- peroxide-type STH defect (q = +2) in a-InGaZnO (In/Ga/Zn = 4/1/1), on atoms within a few Å of an O site at the top of the valence band, originally bonded to Zn at 1.92 Å, Zn at 1.92 Å, In at 2.04 Å: DFT (r2SCAN) (remark: a learned potential made the glass; not checked against measurements, and a related check on crystals missed; a single hole may be bound too weakly; one site in one model; includes a lasting rearrangement of the glass) effective U parameter (correlation energy) -0.23 eV
- O_i in a melt-quenched a-InGaZnO₄ model, dT/dt = -270 K/ps during the quench, at a site where it rests at charge 0 as a peroxide ion, with O bonded to Ga at 1.90 Å, Ga at 2.04 Å, and O bonded to In at 2.31 Å, Zn at 2.31 Å, In at 2.63 Å: HSE06 (relaxed in HSE06) (remark: a learned potential made the glass; not checked against measurements, and a related check on crystals missed; one site in one model) effective U parameter (correlation energy) -0.86 eV
- C interstitial at SiO₂/4H-SiC interfaces on the two polar faces, 4.2 Å into the 4H-SiC from interface 1, the Si face, (0001), of 4H-SiC against SiO2, bonded to 1 C + 2 Si at charge +2, bonded to 1 C + 3 Si at charge -2: DFT (r2SCAN) (remark: one site in one model; a lower state of another sort isn't counted; its depth differs with its charge; the same calculation in HSE06 missed its lab check) effective electron correlation energy, U_eff, of the defect in charge state 0 1.09 eV, effective electron correlation energy, U_eff, of the defect in charge state -1 0.55 eV
- interstitial O in amorphous Ga-Zn oxide (Ga:Zn = 2:1), at a site where it rests at charge 0 as a peroxide ion, with O bonded to Ga at 1.94 Å, Ga at 1.96 Å, and O bonded to Ga at 1.89 Å, Zn at 2.33 Å: hybrid DFT (HSE06) (remark: a learned potential made the glass; not checked against measurements, and a related check on crystals missed; a single hole may be bound too weakly; one site in one model) effective U parameter (correlation energy) 0.01 eV
- H_i near the SiO₂/Si-strained Si₀.₇₅Ge₀.₂₅(001) interface, 2.0 Å into the amorphous SiO2 from interface 2, bonded to 1 O at charge +1, bonded to 1 H at charge -1: DFT (r2SCAN) (remark: one site in one model; the defect moves or rebonds away from this site; its depth differs with its charge; the same calculation in HSE06 missed its lab check) effective electron correlation energy, U_eff, of the defect in charge state 0 0.05 eV
- vacant O site near the junction of SiO₂ with the (111) surface of Si, 5.6 Å into the amorphous SiO2 from interface 2, at a site bonded to 2 Si: hybrid DFT (HSE06) (remark: one site in one model; this method missed its lab check) effective electron correlation energy, U_eff, of the defect in charge state +1 -2.21 eV
- +2 charge state of the peroxide created when holes self-trap in amorphous Ga₂O₃, on atoms within a few Å of an O site at the top of the valence band, originally bonded to Ga at 1.81 Å, Ga at 1.90 Å, Ga at 1.94 Å: DFT (r2SCAN) (remark: a learned potential made the glass; not checked against measurements, and a related check on crystals missed; a single hole may be bound too weakly; one site in one model; includes a lasting rearrangement of the glass) effective U parameter (correlation energy) -0.15 eV
- substitutional nitrogen impurity (N_O) in an amorphous oxide of In and Ga in the atomic ratio 1:5, at an O site originally bonded to Ga at 1.87 Å, Ga at 1.91 Å, Ga at 1.92 Å: HSE06 (relaxed in HSE06) (remark: a learned potential made the glass; not checked against measurements, and a related check on crystals missed; one site in one model) effective U parameter (correlation energy) 0.13 eV